First-principles data

1. IrMn2 in No. 139, (102) surface plane: r²SCAN surface energy per unit area 2.31 J/m²
2. ScTl2KF6 in No. 225, (100) surface plane: r²SCAN surface energy per unit area 0.23 J/m²
3. CrNbAs2 in No. 164, (10-10) surface plane: r²SCAN surface energy per unit area 1.16 J/m²
4. GaTlSe2 in No. 140, (110) surface plane: r2SCAN+rVV10 surface energy per unit area 0.29 J/m²
5. AlNb3 in No. 123, (103) surface plane: r²SCAN surface energy per unit area 2.23 J/m²
6. Pd3Mn2Ti5 in No. 166, (10-14) surface plane: r²SCAN surface energy per unit area 1.86 J/m²
7. Zr2Y2O7 in No. 1, (10-2) surface plane: r²SCAN surface energy per unit area 1.03 J/m²
8. MnMoC in No. 123, (110) surface plane: r²SCAN surface energy per unit area 1.60 J/m²